Calculated properties

[r2SCAN+rVV10] defective BaZrO₃ in the perovskite structure with 1 O vacancy and 1 Zr-site Ca per 8 f.u., lowest-energy configuration found, zero stress, space group Pm, pseudocubic axes with a ≤ b ≤ c (remark: not checked against measurements; includes local shifts around the defects): mean polar displacement of Zr along a = 0.014 Å, mean polar displacement of Zr along b = 0.008 Å, mean polar displacement of Zr along c = 0.000 Å
[r2SCAN+rVV10] perovskite (SrZrO₃)_8 cell with Gd occupying 2 of the Sr positions and 1 more left vacant, lowest-energy configuration found, zero stress, space group Pm, pseudocubic axes with a ≤ b ≤ c (remark: not checked against measurements; includes local shifts around the defects): mean polar displacement of Zr along a = 0.036 Å, mean polar displacement of Zr along b = 0.000 Å, mean polar displacement of Zr along c = 0.041 Å, ionic polarization from formal charges = 12.3 μC/cm²